DFT results

With Boltzmann equation in r2SCAN+U, we obtain for Cr2O3 (space group Immm) (temperature: 300, grain: 20) a mean fractional linewidth ⟨Γ/ω⟩ at T = 300 K from the r2SCAN+U phonon Boltzmann equation of 0.49 % and a coherence fraction κC/κL at 300 K (r2SCAN+U, BTE) of 0.31 %.
With Boltzmann equation in r2SCAN+U, we obtain for monoclinic Cu4NiRh2SnO8 (space group #10) (temperature: 300) a mean fractional linewidth ⟨Γ/ω⟩ at T = 300 K from the r2SCAN+U phonon Boltzmann equation of 0.71 % and a coherence fraction κC/κL at 300 K (r2SCAN+U, BTE) of 0.89 %.
Calculations on rhombohedral AlW(BO3)2 (space group #148) (temperature: 300, grain: 20) with Boltzmann equation in r2SCAN+U yield a mean fractional linewidth ⟨Γ/ω⟩ at T = 300 K from the r2SCAN+U phonon Boltzmann equation of 0.56 % and a coherence fraction κC/κL at 300 K (r2SCAN+U, BTE) of 0.80 %.
With Boltzmann equation in r2SCAN+U, we obtain for monoclinic AlIr5V6O24 (space group #12) a mean fractional linewidth ⟨Γ/ω⟩ at T = 300 K from the r2SCAN+U phonon Boltzmann equation of 0.77 %.
With Boltzmann equation in r2SCAN+U, we obtain for monoclinic Cs4CoTiO6 (space group #12) (temperature: 300) a mean fractional linewidth ⟨Γ/ω⟩ at T = 300 K from the r2SCAN+U phonon Boltzmann equation of 4.44 % and a coherence fraction κC/κL at 300 K (r2SCAN+U, BTE) of 21.06 %.
With Boltzmann equation in r2SCAN+U, we obtain for K3MoO4 (space group P21/c) (temperature: 300) a mean fractional linewidth ⟨Γ/ω⟩ at T = 300 K from the r2SCAN+U phonon Boltzmann equation of 7.20 % and a coherence fraction κC/κL at 300 K (r2SCAN+U, BTE) of 50.53 %.
Calculations on rhombohedral LuTaV2O6 (space group #146) (temperature: 300) with Boltzmann equation in r2SCAN+U yield a mean fractional linewidth ⟨Γ/ω⟩ at T = 300 K from the r2SCAN+U phonon Boltzmann equation of 1.40 % and a coherence fraction κC/κL at 300 K (r2SCAN+U, BTE) of 2.00 %.
With Boltzmann equation in r2SCAN+U, we obtain for monoclinic LaTi(BO3)2 (space group #11) (temperature: 300) a mean fractional linewidth ⟨Γ/ω⟩ at T = 300 K from the r2SCAN+U phonon Boltzmann equation of 2.65 % and a coherence fraction κC/κL at 300 K (r2SCAN+U, BTE) of 13.60 %.
With Boltzmann equation in r2SCAN+U, we obtain for orthorhombic Cu2SO4 (dicopper sulfate) (space group #70) (temperature: 300) a mean fractional linewidth ⟨Γ/ω⟩ at T = 300 K from the r2SCAN+U phonon Boltzmann equation of 18.27 %.
Calculations on orthorhombic CsNiO2 (space group #64) (temperature: 300) with Boltzmann equation in r2SCAN+U yield a mean fractional linewidth ⟨Γ/ω⟩ at T = 300 K from the r2SCAN+U phonon Boltzmann equation of 53.8 %.
Calculations on HgNiPtO4 (space group P4122) (temperature: 300, grain: 50) with Boltzmann equation in r2SCAN+U yield a mean fractional linewidth ⟨Γ/ω⟩ at T = 300 K from the r2SCAN+U phonon Boltzmann equation of 1.66 % and a coherence fraction κC/κL at 300 K (r2SCAN+U, BTE) of 10.28 %.
Calculations on monoclinic CuPd4O5 (space group #15) (temperature: 300) with Boltzmann equation in r2SCAN+U yield a mean fractional linewidth ⟨Γ/ω⟩ at T = 300 K from the r2SCAN+U phonon Boltzmann equation of 0.43 % and a coherence fraction κC/κL at 300 K (r2SCAN+U, BTE) of 0.79 %.